## Cu₄Zn₃ [I4/mmm], gallium on the zinc site (next to 6 Cu and 8 Zn), 1-in-15 replacement
HISS results
density of states within about 0.4 eV of the Fermi level: 0.190 states/eV per atom

## MnFeNi₆ [P4/mmm], cobalt on the nickel site (next to 2 Fe, 2 Mn and 8 Ni), 1-in-24 replacement
r²SCAN results
density of states within about 0.4 eV of the Fermi level: 0.509 states/eV per atom
spin polarisation near the Fermi level: -39.62 %
net spin moment of the cell: 44.19 μB
largest spin moment on one atom: 3.643 μB

## MgY₂Pd₃Al₄ [P-4m2]
PBEsol results
density of states within about 0.4 eV of the Fermi level: 0.586 states/eV per atom

## 2H-NbS₂ [P6₃/mmc], antimony on the niobium site, 1-in-8 replacement
optB86b-vdW results
density of states within about 0.4 eV of the Fermi level: 0.610 states/eV per atom

## 1T-NbTe₂, bismuth on the tellurium site, 25% Bi-doped
HSE06+D3(BJ) results
density of states within about 0.4 eV of the Fermi level: 0.556 states/eV per atom

## ZrTiPd₂Cu₂In₂ [P-4m2]
PBEsol results
density of states within about 0.4 eV of the Fermi level: 0.462 states/eV per atom

## Mg₅Ta₃N₈ [R-3m], neutral vacancy on the nitrogen sublattice (next to 3 Mg and 3 Ta), 32-atom host supercell
HSE06 results
density of states within about 0.4 eV of the Fermi level: 0.150 states/eV per atom

## Ca₂ScPt₇P₃ [I-4m2], neutral vacancy on the platinum sublattice (site 2 of 4), 26-atom host supercell
r²SCAN+SOC results
density of states within about 0.4 eV of the Fermi level: 0.335 states/eV per atom

## RuRh₆Pd [P4/mmm]
LDA results
density of states within about 0.4 eV of the Fermi level: 1.256 states/eV per atom

## Ta₄AlB₁₀ [P6/mmm], niobium on the tantalum site (site 1 of 2), 8.33% Nb-doped
r²SCAN+SOC results
density of states within about 0.4 eV of the Fermi level: 0.243 states/eV per atom

## Mo₅Sb₄ [I4/m]
r²SCAN results
density of states within about 0.4 eV of the Fermi level: 0.567 states/eV per atom

## CdSnBi2 [I-42d], neutral Sn vacancy, 32-atom cell
HSE06 results
density of states within about 0.4 eV of the Fermi level: 0.398 states/eV per atom

## hexagonal PdTe, bromine on the tellurium site, 1-in-16 replacement
HSE06 results
density of states within about 0.4 eV of the Fermi level: 0.423 states/eV per atom

## Ta₃WCu₄Al₄ [Cm], zirconium on the tantalum site (next to 5 Al, 7 Cu, 3 Ta and 1 W), 11.1% Zr-doped
PBEsol results
remark: doubtful: the average over energy may be far from the value at the Fermi level itself, and can even change the other way
density of states within about 0.4 eV of the Fermi level: 0.473 states/eV per atom

## Y₄GeBi₂Te [P2/m]
HISS results
density of states within about 0.4 eV of the Fermi level: 0.124 states/eV per atom

## La₄BiAs₂Te [P2/m], neutral vacancy on the arsenic sublattice (site 1 of 2), 32-atom host supercell
LDA results
density of states within about 0.4 eV of the Fermi level: 0.405 states/eV per atom